DFT results

When CaDySi (calcium dysprosium silicide) (space group Pnma) is calculated with r²SCAN (remark: 4f moments left out; the magnetic order is undecided), the net magnetic moment μ is 0.33 μB per atom.

We ran r2SCAN+rVV10 on mercury (Hg) (space group Fm3̄m) and found that its formation energy is 0.01 eV/atom.

When LuAgTe₂ (lutetium silver telluride) (space group R3m) is calculated with HSE, the calculated E_g^dir is 2.39 eV.

When AcNiSi₂ (actinium nickel silicide) (space group Cmcm) is calculated with r²SCAN, the net magnetic moment μ is 0.00 μB per atom.

We ran r²SCAN on ZnBa₂Ge₂O₇ (space group P4̄2₁m) and found that its net magnetic moment μ is 0.00 μB per atom.

When the (0 1 0) face of AcSi₂P₂N₇ (space group Pmn2₁) is calculated with r²SCAN, the ionisation energy is 5.34 eV.

We ran r²SCAN on MoTcP (molybdenum technetium phosphide) (space group P6̄2m) and found that its max. atomic moment is 0.50 μB, its J_s is 0.00 T, its Fermi-level spin polarization magnitude is 0.0 % and its energetic preference for ferromagnetism over the lowest-lying alternative ordering is -7 meV per magnetic atom.

When HoRu₃B₂ (holmium ruthenium boride) (space group P6/mmm) is calculated with r²SCAN, the ρ_calc is 10.43 g/cm3, the ΔE vs. competing phases is -3 meV per atom and the DOS(E_F) is 0.60 per eV per atom.

We ran HSE06+D3 on AlSiAsSe (space group P3̄m1) and found that its volume per atom is 22.6 Å^3/atom.

We ran r²SCAN on the (1 0 1) face of intermetallic Pt₂CuZn (space group P4/mmm) and found that its surface energy per unit area is 1.82 J/m2.

When RuH (space group Fm-3m) is calculated with r2SCAN+rVV10, the net magnetic moment μ is 0.00 μB per atom.

We ran r²SCAN on In2O3: In2O3 with 2 Ga, 1 O and 1 Si added, and 3 In removed, in charge state −1, structure c740c6 and found that its energy change from the start is -0.45 eV.

We ran r²SCAN on Mo2MnB4 (space group Immm) (no spin) and found that its ρ_calc is 7.58 g/cm3, its crystal binding energy relative to isolated atoms is 5.87 eV/atom and its DOS(E_F) is 0.624 per eV per atom.

We ran r2SCAN+rVV10 on K2LiP (space group P63/mmc) and found that its calculated bandgap energy is 1.09 eV.

When the (1 1 0) face of zinc-blende aluminum phosphide (against: water) is calculated with HSE06, with the vacuum from r2SCAN+rVV10, the IP (HSE06) is 6.19 eV and the electron affinity χ calculated with HSE06 is 3.96 eV.

We ran r²SCAN on Ni₂Al₂Si (nickel aluminum silicide) (space group P3m1) and found that its volume per atom is 12.9 Å^3/atom.

We ran r²SCAN on intermetallic Y₂NiIr (space group Fm3̄m) and found that its ρ_calc is 9.09 g/cm3, its ΔE vs. competing phases is 39 meV per atom, its crystal binding energy relative to isolated atoms is 5.64 eV/atom and its DOS(E_F) is 0.53 per eV per atom.

We ran r²SCAN on TiRe₄OsN₂ (titanium rhenium osmium nitride) (space group P6̄m2) (without spin polarization) and found that its formation energy is -0.52 eV/atom.

We ran r2SCAN+rVV10 on orthorhombic osmium diboride and found that its formation energy is -0.23 eV/atom.

When defect chalcopyrite mercury gallium selenide (space group I4̄) is calculated with optB86b-vdW, the net magnetic moment μ is 0.00 μB per atom.

We ran r2SCAN+rVV10 on V2Mo2O11 (space group P-1) and found that its volume per atom is 12.5 Å^3/atom.

We ran learned potential, on a structure that it relaxed and DFT didn't on the (1 1 0) face of intermetallic TbCu₂In (space group Fm3̄m) and found that its H adsorption energy from a machine-learned potential (structure relaxed with the same potential) is -0.87 eV, its MLIP adsorption energy of CH₃ (MLIP-relaxed structure) is -0.03 eV and its MLP-predicted E_ad of H minus that of CH₃ on the MLP-relaxed structure is -0.84 eV.

We ran our DFT code (PBEsol) on SiO2: α-quartz with 2 N, 1 P and 1 H added, and 1 O and 1 Si removed, in charge state +1, structure 7c294f and found that its energy change from the start is -2.85 eV.

We ran GGA-PBEsol on AgScSn2S6 (space group C2/m) and found that its calculated E_g^dir is 0.50 eV.

When the Si–Si dimer with HO on the left atom and H on the right is calculated with VASP (PBE, initial state), the Si 2p binding energy shift of the left atom is 0.55 eV and the shift in 2p binding energy of the Si atom on the right is -0.09 eV.

When intermetallic Ra₂PdAu (space group P2₁/m) is calculated with r²SCAN, the net magnetic moment μ is 0.00 μB per atom.

We ran HSE06+D3 on scheelite-type PWO (space group I4₁/a) and found that its calculated E_g^dir is 4.54 eV, its ρ_calc is 8.56 g/cm3 and its ΔE vs. competing phases is -77 meV per atom. In experiments on it, the band gap is 3.9 eV (scheelite) and the density is 8.46 g/cm³ (given as specific gravity).

We ran r2SCAN+rVV10 on PdInCl₇ (palladium indium chloride) (space group C2/m) and found that its volume per atom is 24.7 Å^3/atom.

We ran r²SCAN on the (0 0 1) face of ThIrGe₂ (thorium iridium germanide) (space group Immm) and found that its molecular CH₄ adsorption energy (DFT, r2SCAN) is -0.17 eV.

We ran HSE (32% exact exchange) on the Se center in Al₃₂Ga₁₁In₅N₄₈ and found that its energy relative to the unstrained binaries is 58 meV per cation.

When LiSO3Cl (space group C2/m) is calculated with r2SCAN+rVV10, the ρ_calc is 2.12 g/cm3, the ΔE vs. competing phases is -16 meV per atom and the crystal binding energy relative to isolated atoms is 4.02 eV/atom.

When the (012) surface of Rh2Ge (space group Pnma) is calculated with r²SCAN, the surface energy per unit area is 1.92 J/m2.